YAgS₂ (P2/m) | r2SCAN meta-GGA | volume: 23.4 Å³ per atom
2H beta-GaSe, substitutional Co on the Se site (CoSe), 1 in every 16 substituted | PET-OMat-S+D3(BJ) (machine-learned potential) | substitution energy: 3.66 eV
Ir₄Cu (I4/m), (101) face, 6.4-Å-thick slab | r2SCAN+SOC | density of states within about 0.2 eV of the Fermi level: 1.056 states/eV per atom
SrTe3 (P-421m) | DFT (PBEsol) | hole mass (harmonic mean over directions): 0.696 m_e | median energy of the optical transitions: 2.085 eV
Sr2HFCl2 (P-4m2), Se substituting for Cl, 1 in 16 | HSE06 hybrid DFT (remark: doubtful: two programs disagree under PBEsol) | largest spin moment on one atom: 0.677 μB
CoNi₇ (Fm3̄m), neutral missing Ni atom (VNi) (next to 12 Ni), simulation box of 32 atoms | GAM | density of states within about 0.4 eV of the Fermi level: 1.417 states/eV per atom | spin polarisation near the Fermi level: -78.80 % | net spin moment of the cell: 25.81 μB | largest spin moment on one atom: 1.905 μB
TaMoO4 (I41md), (110) surface, 4.9 Å film | r2SCAN meta-GGA | work function: 5.45 eV
YSc₄Pd₅ (P4/mmm), (101) face, 6.5-Å-thick slab | HSE06 hybrid DFT | computed band gap: 0.00 eV